Relaxed structures from a DFT study of Ga on Al's site near the interface of amorphous Al2O3 on amorphous InGa3Zn2O8

They can include metastable forms and reference structures, such as a clean host or a free molecule. Learned potentials proposed many of the starting structures, and made any amorphous part.

A periodic cell (Al51Ga31In10O158Zn20), relaxed in r2SCAN:
270
Lattice="11 0 0 0 11 0 0 0 25.3497" pbc="T T T"
Ga 8.322 3.86 0.234
O 7.856 9.345 0.201
O 0.268 9.88 0.277
Zn 7.053 0.148 0.445
In 2.455 3.8 0.45
Zn 3.617 0.619 0.648
O 5.433 7.006 0.64
Ga 5.458 5.11 1.001
Ga 3.408 7.225 0.974
Ga 9.543 9.094 0.953
O 8.911 5.448 1.124
O 5.734 3.149 1.209
O 1.494 7.734 1.237
O 3.593 5.342 1.264
In 10.958 6.16 1.268
O 2.971 2.207 1.681
O 8.925 2.825 1.652
Zn 10.855 2.822 1.747
O 3.275 10.07 1.713
O 0.333 0.951 1.78
Zn 1.427 9.671 1.911
O 6.183 0.302 2.174
O 8.991 10.455 2.212
O 0.725 4.421 2.348
O 9.845 7.753 2.334
Ga 6.022 2.051 2.614
Zn 8.268 6.4 2.721
O 5.979 5.455 2.812
O 3.91 7.771 2.761
O 7.18 7.976 2.973
Ga 10.277 0.319 3.181
Zn 8.599 3.71 3.277
Ga 5.587 7.233 3.34
Ga 3.859 9.827 3.424
In 7.28 9.981 3.423
Ga 2.809 1.961 3.463
O 0.389 9.787 3.626
O 7.253 2.412 3.945
O 4.631 2.511 3.866
Zn 4.722 4.538 3.904
O 0.917 6.678 3.885
Ga 10.687 8.042 3.965
O 2.876 0.298 4.14
Ga 1.244 4.776 4.084
O 10.014 1.791 4.311
O 8.673 5.266 4.302
Zn 2.76 7.113 4.288
O 5.42 9.737 4.391
O 1.753 2.918 4.585
O 3.083 5.197 4.699
O 2.957 8.868 5.035
O 8.598 10.644 4.955
Zn 1.614 10.3 5.137
Ga 8.303 1.495 5.208
O 5.19 7.199 5.174
Ga 5.478 2.435 5.56
O 5.887 4.243 5.623
O 10.028 7.984 5.652
O 0.506 4.669 5.835
Zn 10.7 2.87 5.86
Ga 4.619 8.83 5.964
O 6.649 1.153 6.145
In 7.794 4.989 6.212
Zn 4.791 5.833 6.404
O 8.745 2.862 6.485
In 2.433 3.846 6.535
Zn 10.743 6.308 6.595
O 4.037 2.416 6.741
In 9.115 9.56 6.7
O 0.57 10.279 6.705
O 4.528 10.426 6.994
O 7.088 9.152 7.24
O 0.952 2.441 7.449
Ga 6.303 10.799 7.384
O 9.179 5.733 7.491
O 1.322 7.035 7.497
O 6.308 5.994 7.65
Zn 1.521 0.58 7.751
O 3.637 5.074 7.752
O 4.214 8.03 7.786
Ga 0.854 8.733 7.786
O 8.861 0.257 8.077
Ga 4.44 1.907 8.454
In 8.027 2.211 8.456
O 10.114 8.864 8.493
O 6.118 1.147 8.712
Zn 2.896 6.7 8.69
Ga 3.858 9.766 8.676
In 6.181 7.809 8.777
O 3.14 0.727 8.901
Ga 5.45 4.818 8.94
O 2.029 9.51 8.925
O 7.126 3.983 9.102
Ga 0.367 2.731 9.216
Zn 8.778 5.123 9.255
O 9.642 3.211 9.519
O 5.474 9.681 9.647
O 0.248 0.875 9.733
O 4.507 3.284 9.666
O 1.624 3.956 9.805
Ga 9.593 10.924 9.78
Ga 9.51 7.906 9.932
O 4.873 6.292 9.96
O 7.789 7.308 9.986
Zn 1.903 0.045 10.369
O 10.089 6.231 10.358
Zn 6.294 0.223 10.564
O 8.205 0.984 10.569
O 2.163 6.94 10.632
Ga 3.089 3.354 10.818
O 9.804 9.476 11.001
In 0.785 5.421 11.15
O 3.002 9.833 11.337
O 2.451 1.774 11.534
In 9.127 2.588 11.643
Zn 7.835 6.315 11.738
Ga 4.426 6.393 11.749
Ga 2.213 8.317 11.899
O 5.319 1.044 12.042
O 10.986 3.537 11.974
O 3.522 4.694 12.032
O 8.227 4.474 12.147
O 6.076 6.918 12.409
Zn 3.674 0.203 12.526
O 10.293 1.103 12.836
Ga 1.074 1.581 12.805
Ga 9.863 9.114 12.852
O 3.505 7.493 12.985
O 8.515 7.841 12.974
O 0.649 8.345 12.992
O 0.648 5.654 13.273
Ga 6.192 1.885 13.381
O 1.965 0.093 13.507
Ga 6.752 8.258 13.528
O 8.034 2.141 13.615
O 5.992 3.697 13.668
Al 0.065 4.07 13.685
Al 7.83 4.108 13.831
Zn 4.12 4.183 13.755
O 6.602 10.057 13.761
O 1.294 2.871 14.071
Al 0.737 7.069 14.261
O 9.746 10.038 14.441
Ga 9.465 0.961 14.588
O 9.559 4.051 14.601
O 7.522 5.633 14.787
Al 3.771 7.533 14.822
O 4.24 5.741 15.021
O 5.54 1.381 15.091
O 5.809 7.649 15.094
O 3.407 9.339 15.082
Al 2.039 10.506 15.141
O 2.12 6.821 15.268
O 10.372 7.301 15.314
Al 6.51 10.869 15.296
O 3.33 3.465 15.485
Al 5.912 5.835 15.632
Al 8.812 6.52 15.713
Al 1.493 2.545 15.837
O 8.098 0.405 15.903
O 10.57 1.928 15.912
Al 2.596 5.162 15.883
Al 10.008 9.008 15.941
O 2.34 0.993 16.028
Al 4.854 2.742 16.121
O 0.897 4.315 16.112
O 8.327 8.24 16.105
O 0.729 9.678 16.054
Al 9.871 3.603 16.396
O 5.88 4.168 16.47
O 5.798 9.834 16.509
Al 6.653 8.248 16.75
Al 4.127 9.406 16.72
O 9.049 5.225 16.929
O 8.164 2.902 16.968
O 4.121 7.693 16.998
O 6.748 6.418 17.196
Al 7.394 4.466 17.365
Al 8.066 1.233 17.479
O 4.442 1.99 17.615
O 2.716 5.343 17.63
O 2.987 10.251 17.644
O 1.646 2.57 17.793
Al 1.232 9.662 17.785
Al 2.805 1.084 17.897
O 10.314 9.117 18.147
O 10.399 3.498 18.208
Al 1.221 4.386 18.181
Al 2.991 7.016 18.162
O 6.645 0.618 18.327
O 1.543 8.015 18.295
O 9.458 0.816 18.491
Al 0.018 1.829 18.52
O 0.185 5.796 18.495
O 6.966 8.585 18.476
O 0.994 0.241 18.592
Al 9.574 5.112 18.984
Al 7.373 6.891 18.982
Al 10.913 7.452 19.014
O 7.626 4.858 19.082
Al 5.284 1.62 19.165
O 9.128 6.933 19.214
Al 6.475 10.088 19.4
Al 9.543 10.243 19.358
O 3.536 1.05 19.623
O 4.819 9.371 19.703
O 3.599 6.784 19.773
O 1.813 4.321 20.038
O 6.202 2.902 20.068
O 0.511 1.919 20.25
O 6.102 6.506 20.169
O 8.053 10.101 20.269
Al 1.05 0.208 20.477
Al 6.277 4.707 20.489
O 5.782 0.494 20.613
O 2.265 9.894 20.572
Al 3.959 10.636 20.647
O 9.919 4.712 20.689
Al 3.074 5.395 20.671
O 0.601 7.321 20.732
Al 4.988 7.871 20.738
O 10.578 10.235 20.77
Al 1.356 3.055 21.228
O 4.488 4.466 21.151
Al 6.672 1.833 21.493
Al 1.832 8.438 21.495
Al 0.263 5.711 21.63
O 6.267 8.681 21.73
O 3.558 8.08 21.921
Al 7.676 9.601 21.941
O 8.369 2.326 21.977
O 7.306 4.844 22.004
Al 8.981 4.157 22.126
O 2.75 2.503 22.218
O 2.22 5.864 22.194
O 1.058 0.449 22.273
O 3.969 0.004 22.45
O 0.435 3.926 22.427
Al 4.2 3.479 22.632
Al 10.683 10.209 22.627
O 9.172 9.051 22.733
O 7.163 0.145 22.847
O 5.699 2.545 22.807
O 9.981 6.065 22.796
Al 2.541 0.885 23.036
O 0.909 8.879 23.036
Al 3.449 6.839 23.162
O 4.922 5.975 23.272
Al 6.597 5.657 23.418
Al 8.513 1.37 23.497
Al 5.39 10.743 23.494
Al 9.28 7.446 23.555
O 10.011 0.474 23.886
O 9.287 3.772 23.948
O 7.586 7.023 23.943
Al 0.042 3.952 24.117
O 4.04 3.458 24.412
O 5.34 9.309 24.392
O 2.745 7.59 24.561
O 2.142 0.58 24.691
Al 5.747 2.643 24.725
O 6.644 4.508 24.823
Al 1.058 8.336 24.799
O 5.196 0.9 24.871
O 7.55 1.933 24.871
O 0.945 5.138 25.026
O 10.299 7.689 25
Ga 6.509 8.151 25.025
O 0.51 2.578 25.124
Al 0.432 0.731 25.262

A periodic cell (Al51Ga31In10O158Zn20, charge +2), relaxed in r2SCAN:
270
Lattice="11 0 0 0 11 0 0 0 25.3497" pbc="T T T"
O 5.144 6.953 0.241
O 0.306 9.91 0.221
Ga 8.327 3.874 0.303
In 2.447 3.72 0.496
Zn 3.723 0.581 0.624
Zn 7.731 0.498 0.759
O 5.93 8.076 0.776
Ga 9.635 9.12 0.913
Ga 5.418 5.043 1.008
Ga 3.292 7.171 0.981
O 5.778 3.12 1.232
O 8.991 5.413 1.163
O 1.491 7.779 1.209
O 3.569 5.295 1.255
In 0.016 6.155 1.307
O 3.301 10.012 1.628
O 3.058 2.136 1.692
O 8.924 2.744 1.667
O 0.356 0.925 1.809
Zn 10.852 2.795 1.812
Zn 1.433 9.791 1.899
O 6.317 0.326 2.131
O 9 10.528 2.158
O 0.808 4.363 2.306
O 9.865 7.793 2.276
Ga 6.007 2.026 2.66
O 5.987 5.565 2.721
Zn 8.289 6.359 2.739
O 3.938 7.715 2.709
Ga 10.273 0.317 3.25
Zn 8.671 3.613 3.343
O 7.333 7.939 3.254
Ga 5.64 7.339 3.383
Ga 3.834 9.747 3.357
In 7.296 9.978 3.443
Ga 2.842 1.932 3.475
O 0.386 9.788 3.607
O 0.917 6.636 3.742
O 4.641 2.522 3.88
Zn 4.8 4.585 3.9
Ga 10.706 8.024 3.929
O 7.251 2.398 3.973
O 2.886 0.237 4.072
Ga 1.277 4.73 4.059
O 9.997 1.86 4.29
O 8.705 5.21 4.297
Zn 2.771 7.058 4.251
O 5.407 9.621 4.295
O 1.76 2.872 4.579
O 3.097 5.159 4.651
O 8.698 10.656 4.899
O 2.941 8.82 4.977
Zn 1.64 10.28 5.13
Ga 8.301 1.481 5.24
O 5.135 7.154 5.17
Ga 5.505 2.426 5.567
O 5.908 4.242 5.591
O 10.075 7.963 5.62
O 0.525 4.671 5.797
Zn 10.672 2.904 5.895
Ga 4.587 8.792 5.949
O 6.638 1.077 6.102
In 7.806 4.994 6.21
Zn 4.792 5.801 6.421
O 8.727 2.846 6.504
In 2.439 3.821 6.519
Zn 10.765 6.295 6.599
O 4.052 2.402 6.725
In 9.119 9.521 6.671
O 0.599 10.264 6.691
O 4.521 10.395 6.946
O 7.091 9.12 7.19
O 0.94 2.451 7.441
Ga 6.295 10.758 7.397
O 9.204 5.709 7.485
O 1.353 7.017 7.474
O 6.321 5.958 7.64
Zn 1.493 0.59 7.738
O 3.634 5.037 7.746
O 4.216 8.006 7.763
Ga 0.873 8.713 7.771
O 8.843 0.228 8.051
Ga 4.425 1.89 8.441
O 10.12 8.813 8.433
In 8.017 2.195 8.476
Ga 3.848 9.745 8.641
O 6.107 1.139 8.685
Zn 2.911 6.673 8.678
In 6.183 7.781 8.754
O 3.128 0.696 8.866
O 2.035 9.452 8.948
Ga 5.461 4.789 8.953
O 7.133 3.969 9.133
Ga 0.363 2.726 9.218
Zn 8.786 5.117 9.257
O 9.639 3.2 9.516
O 5.489 9.685 9.582
O 0.244 0.856 9.699
O 4.505 3.254 9.665
O 1.627 3.939 9.801
Ga 9.576 10.925 9.755
O 4.87 6.273 9.929
O 7.799 7.244 9.947
Ga 9.514 7.866 9.874
Zn 1.898 0.018 10.346
O 10.146 6.222 10.322
O 8.186 0.985 10.544
Zn 6.262 0.229 10.555
O 2.258 6.904 10.678
Ga 3.085 3.325 10.812
O 9.782 9.452 10.932
In 0.813 5.403 11.154
O 2.998 9.834 11.35
O 2.428 1.752 11.526
In 9.097 2.603 11.623
Zn 7.739 6.307 11.719
Ga 4.309 6.406 11.697
Ga 2.188 8.333 11.91
O 5.288 1.044 12.04
O 10.971 3.527 11.969
O 3.487 4.674 12.024
O 8.208 4.485 12.153
O 5.982 6.94 12.366
Zn 3.629 0.218 12.537
O 10.246 1.12 12.804
Ga 1.028 1.58 12.776
Ga 9.806 9.08 12.761
O 8.437 7.844 12.933
O 3.438 7.483 13.016
O 0.599 8.319 12.967
O 0.668 5.613 13.28
Ga 6.159 1.884 13.381
O 1.895 0.083 13.504
Ga 6.67 8.267 13.484
O 8.002 2.134 13.625
O 5.976 3.696 13.673
Al 0.031 4.047 13.683
Zn 4.116 4.181 13.736
Al 7.8 4.113 13.831
O 6.549 10.063 13.765
O 1.239 2.832 14.085
Al 0.718 7.04 14.237
O 9.681 10.05 14.323
Ga 9.407 0.975 14.549
O 9.524 4.047 14.613
O 7.486 5.631 14.805
Al 3.717 7.514 14.825
O 4.199 5.727 15.022
O 5.518 1.392 15.104
O 5.771 7.655 15.084
O 3.294 9.317 15.092
Al 1.935 10.49 15.133
O 10.313 7.287 15.239
O 2.067 6.795 15.308
Al 6.474 10.877 15.295
O 3.301 3.425 15.465
Al 5.872 5.842 15.636
Al 8.773 6.51 15.725
Al 9.935 9.007 15.744
Al 1.441 2.493 15.843
Al 2.553 5.099 15.836
O 8.073 0.376 15.927
O 10.507 1.895 15.919
O 2.297 0.942 16.057
Al 4.823 2.738 16.142
O 0.846 4.272 16.114
O 8.314 8.254 16.121
O 0.597 9.698 16.094
Al 9.831 3.574 16.397
O 5.838 4.18 16.493
O 5.733 9.853 16.503
Al 6.611 8.275 16.723
Al 4.058 9.416 16.689
O 8.12 2.885 17.028
O 9.005 5.214 16.957
O 4.091 7.698 16.989
O 6.708 6.458 17.203
Al 7.345 4.454 17.39
Al 8.059 1.201 17.508
O 2.687 5.27 17.584
O 4.436 1.983 17.652
O 2.972 10.219 17.718
O 1.613 2.542 17.794
Al 1.149 9.666 17.832
Al 2.789 1.062 17.92
Al 2.875 6.962 18.007
Al 1.168 4.355 18.138
O 10.37 3.494 18.213
O 1.513 8.005 18.257
O 6.639 0.598 18.413
O 10.37 9.147 18.429
O 0.188 5.818 18.467
O 6.91 8.63 18.464
O 1.003 0.257 18.645
O 9.41 0.793 18.595
Al 10.99 1.823 18.569
Al 9.569 5.156 18.925
Al 7.352 6.94 18.967
Al 10.899 7.471 19.036
O 7.539 4.948 19.099
Al 5.29 1.643 19.222
O 9.103 6.954 19.174
Al 6.5 10.1 19.444
Al 9.51 10.24 19.518
O 3.504 6.697 19.634
O 3.575 1.028 19.667
O 1.754 4.273 20
O 4.952 9.348 20.026
O 6.269 2.928 20.06
O 0.505 1.933 20.282
O 6.113 6.663 20.285
O 7.987 9.914 20.429
Al 1.063 0.235 20.516
Al 6.293 4.752 20.498
Al 4.681 7.689 20.497
O 9.935 4.823 20.63
Al 3.044 5.287 20.571
O 2.278 9.878 20.615
Al 3.944 10.66 20.736
O 5.85 0.53 20.759
O 0.604 7.338 20.764
O 10.535 10.385 20.918
O 4.519 4.473 21.039
Al 1.355 3.051 21.266
Al 6.861 1.966 21.478
Al 1.817 8.447 21.539
Al 0.283 5.696 21.576
O 8.511 2.612 21.89
O 3.576 7.926 21.906
O 7.281 4.938 22.043
Al 9.034 4.362 22.108
O 2.202 5.755 22.116
Al 7.826 9.909 22.194
O 1.168 0.533 22.297
O 2.801 2.65 22.268
O 0.37 3.926 22.419
O 3.973 0.06 22.491
O 7.477 0.582 22.725
Al 4.287 3.652 22.706
Al 10.768 10.34 22.728
O 5.724 2.505 22.812
O 9.947 6.018 22.775
O 9.254 9.121 22.828
O 0.945 8.939 23.049
Al 2.615 1.027 23.091
Al 3.376 6.661 23.147
O 6.277 9.466 23.057
Al 5.612 0.2 23.173
O 4.791 5.623 23.251
Al 8.746 1.799 23.502
Al 6.549 5.685 23.487
Al 9.333 7.456 23.521
O 7.572 7.115 23.814
O 10.113 0.664 23.914
O 9.322 3.695 23.992
Al 0.082 3.977 24.137
O 4.089 3.341 24.488
O 2.705 7.524 24.491
Ga 6.82 8.626 24.643
O 2.196 0.654 24.724
O 5.299 0.773 24.812
Al 5.759 2.55 24.793
Al 1.073 8.341 24.784
O 7.602 2.061 24.885
O 6.679 4.608 24.904
O 0.989 5.174 25.012
O 10.33 7.674 24.968
O 0.568 2.63 25.178
Al 0.495 0.787 25.289
O 8.123 9.68 25.331

A periodic cell (Al51Ga31In10O158Zn20, charge +1, net moment 1 μB), relaxed in r2SCAN:
270
Lattice="11 0 0 0 11 0 0 0 25.3497" pbc="T T T"
Ga 8.272 3.822 0.091
O 7.87 9.407 0.193
O 0.28 9.889 0.285
In 2.503 3.863 0.4
Zn 7.224 0.23 0.567
Zn 3.607 0.655 0.668
O 5.538 7.127 0.803
Ga 9.57 9.102 0.949
Ga 5.502 5.172 0.996
Ga 3.41 7.3 1.014
O 5.778 3.161 1.196
O 3.645 5.416 1.181
O 8.897 5.397 1.171
O 1.503 7.729 1.222
In 0.022 6.193 1.301
O 9.082 3.174 1.624
O 0.268 0.981 1.739
O 2.963 2.266 1.677
Zn 0.023 2.859 1.698
O 3.292 10.093 1.723
Zn 1.442 9.698 1.904
O 6.2 0.327 2.199
O 8.963 10.504 2.174
O 9.835 7.743 2.336
O 0.75 4.475 2.371
Ga 6.005 2.079 2.633
O 5.999 5.47 2.821
O 3.888 7.798 2.79
Zn 8.281 6.386 2.875
O 7.221 7.987 3.048
Ga 10.252 0.348 3.185
Ga 5.588 7.267 3.304
Ga 2.816 2.005 3.469
Zn 8.748 3.618 3.452
Ga 3.845 9.848 3.45
In 7.281 10.002 3.47
O 0.374 9.819 3.599
O 7.308 2.392 3.888
O 4.639 2.531 3.883
O 0.937 6.71 3.88
Zn 4.768 4.572 3.959
Ga 10.698 8.065 3.97
O 2.849 0.33 4.12
Ga 1.265 4.804 4.116
O 9.979 1.893 4.249
O 8.709 5.246 4.373
Zn 2.779 7.133 4.356
O 5.416 9.75 4.394
O 1.747 2.94 4.589
O 3.097 5.208 4.714
O 8.678 10.679 4.926
O 2.951 8.913 5.048
O 5.153 7.208 5.149
Zn 1.601 10.341 5.144
Ga 8.28 1.496 5.231
Ga 5.436 2.422 5.607
O 5.897 4.22 5.648
O 10.003 7.984 5.635
O 0.506 4.684 5.849
Zn 10.689 2.89 5.897
Ga 4.625 8.845 5.979
O 6.62 1.117 6.098
In 7.777 4.984 6.291
Zn 4.775 5.866 6.414
O 8.742 2.84 6.499
In 2.414 3.854 6.575
Zn 10.733 6.324 6.607
In 9.119 9.564 6.706
O 0.533 10.285 6.688
O 4.004 2.416 6.766
O 4.522 10.444 6.994
O 7.078 9.156 7.196
O 1.348 7.047 7.447
Ga 6.297 10.798 7.411
O 0.938 2.437 7.457
O 9.199 5.719 7.522
O 6.295 6.023 7.639
Zn 1.486 0.56 7.795
O 3.639 5.085 7.76
O 4.213 8.043 7.79
Ga 0.852 8.732 7.768
O 8.845 0.241 8.087
Ga 4.433 1.917 8.481
In 8.036 2.207 8.496
O 10.115 8.832 8.476
O 6.122 1.174 8.7
Zn 2.887 6.71 8.707
Ga 3.848 9.787 8.678
In 6.182 7.822 8.786
O 3.143 0.733 8.92
Ga 5.438 4.832 8.94
O 2.011 9.55 8.887
O 7.124 4.005 9.031
Ga 0.366 2.736 9.236
Zn 8.783 5.125 9.294
O 9.641 3.214 9.536
O 5.499 9.716 9.605
O 0.248 0.87 9.72
O 4.511 3.299 9.681
O 1.628 3.96 9.8
Ga 9.59 10.924 9.794
Ga 9.511 7.903 9.935
O 4.865 6.302 9.962
O 7.79 7.303 9.977
Zn 1.909 0.056 10.393
O 10.078 6.231 10.389
Zn 6.297 0.235 10.576
O 8.204 0.995 10.564
O 2.118 6.952 10.604
Ga 3.084 3.354 10.83
O 9.807 9.474 10.994
In 0.781 5.417 11.168
O 3.014 9.81 11.309
O 2.447 1.768 11.529
In 9.141 2.578 11.67
Zn 7.86 6.311 11.749
Ga 4.451 6.372 11.767
Ga 2.21 8.303 11.896
O 5.313 1.036 12.046
O 0 3.529 11.981
O 3.518 4.691 12.041
O 8.225 4.458 12.135
O 6.095 6.906 12.406
Zn 3.685 0.165 12.53
O 10.298 1.081 12.826
Ga 1.078 1.565 12.81
Ga 9.869 9.109 12.853
O 3.506 7.479 12.969
O 8.519 7.839 12.963
O 0.649 8.335 12.994
O 0.642 5.649 13.284
Ga 6.183 1.876 13.393
O 1.972 0.069 13.491
Ga 6.758 8.248 13.533
O 8.03 2.119 13.615
O 5.991 3.69 13.644
Al 0.081 4.059 13.703
Zn 4.111 4.143 13.765
Al 7.83 4.093 13.824
O 6.585 10.046 13.754
O 1.31 2.851 14.069
Al 0.723 7.065 14.277
O 9.733 10.027 14.44
Ga 9.459 0.942 14.588
O 9.558 4.027 14.589
O 7.518 5.611 14.781
Al 3.766 7.51 14.81
O 4.228 5.714 15.007
O 5.529 1.369 15.101
O 5.79 7.625 15.079
O 3.397 9.315 15.073
Al 2.03 10.483 15.129
O 2.117 6.806 15.265
O 10.36 7.288 15.334
Al 6.499 10.854 15.292
O 3.32 3.437 15.498
Al 5.9 5.799 15.614
Al 8.796 6.502 15.724
Al 1.493 2.518 15.841
O 8.089 0.377 15.902
O 10.57 1.903 15.892
Al 2.582 5.141 15.877
O 2.336 0.962 16.031
Al 9.984 9.002 15.956
O 0.719 9.662 16.034
O 0.887 4.289 16.097
O 8.296 8.225 16.078
Al 4.826 2.704 16.157
Al 9.88 3.574 16.386
O 5.863 4.131 16.462
O 5.778 9.823 16.499
Al 6.622 8.228 16.724
Al 4.112 9.383 16.711
O 8.163 2.875 16.942
O 9.047 5.188 16.924
O 4.125 7.672 17.004
O 6.741 6.385 17.167
Al 7.381 4.422 17.351
Al 8.056 1.216 17.468
O 2.721 5.324 17.619
O 2.972 10.21 17.65
O 4.399 1.955 17.655
O 1.636 2.536 17.798
Al 1.218 9.631 17.765
Al 2.775 1.035 17.913
Al 2.97 6.997 18.15
O 10.27 9.118 18.088
O 10.393 3.465 18.207
Al 1.265 4.354 18.221
O 1.499 7.968 18.23
O 6.626 0.627 18.327
O 6.933 8.561 18.449
O 9.444 0.81 18.49
Al 0.012 1.806 18.544
O 0.98 0.204 18.594
O 0.208 5.747 18.556
Al 9.561 5.068 18.933
Al 7.342 6.857 18.914
Al 10.847 7.444 18.935
O 7.593 4.791 19.073
O 9.085 6.877 19.077
Al 5.229 1.567 19.204
Al 9.536 10.235 19.34
Al 6.476 10.086 19.369
O 3.507 0.941 19.666
O 4.84 9.366 19.689
O 3.566 6.823 19.784
O 1.951 4.262 20.026
O 6.045 2.936 20.114
O 6.069 6.471 20.098
O 8.043 10.046 20.239
O 0.542 1.887 20.265
Al 1.054 0.143 20.48
Al 6.241 4.722 20.492
O 5.839 0.489 20.636
O 2.186 9.744 20.591
O 9.879 4.706 20.659
O 0.28 7.5 20.66
Al 5 7.841 20.665
Al 3.853 10.476 20.671
Al 3.02 5.491 20.781
O 10.515 10.306 20.776
Al 1.385 3.055 21.205
O 4.455 4.615 21.381
Al 6.659 1.863 21.456
Al 0.145 5.829 21.508
Al 1.813 8.143 21.525
O 6.32 8.567 21.709
O 1.897 6.244 21.913
O 3.664 8.209 21.896
Al 7.698 9.547 21.906
O 8.335 2.333 21.98
O 7.272 4.866 22.013
Al 8.968 4.215 22.116
O 2.755 2.447 22.222
O 1.082 0.376 22.285
O 0.506 3.982 22.39
O 3.991 10.953 22.476
Al 4.197 3.385 22.629
Al 10.708 10.153 22.59
O 9.185 9.035 22.736
O 5.699 2.453 22.839
O 9.9 6.03 22.761
O 7.207 0.063 22.906
Al 2.547 0.834 23.032
O 0.887 8.8 23.047
Al 6.635 5.751 23.412
Al 8.522 1.321 23.455
O 5.077 6.399 23.473
Al 4.248 7.9 23.493
Al 5.454 10.784 23.482
Al 9.351 7.454 23.553
O 10.027 0.465 23.88
O 9.323 3.793 23.912
Al 0.086 3.992 24.061
O 7.702 7.013 24.061
O 5.354 9.162 24.182
O 4.075 3.445 24.403
O 2.921 7.957 24.65
O 2.16 0.574 24.702
Al 5.732 2.612 24.741
O 6.631 4.549 24.796
Al 1.113 8.371 24.792
O 5.258 0.832 24.921
O 7.617 1.96 24.887
O 0.952 5.168 25.034
O 10.322 7.678 25.031
O 0.55 2.603 25.072
Ga 6.62 8.146 25.088
Al 0.428 0.744 25.213
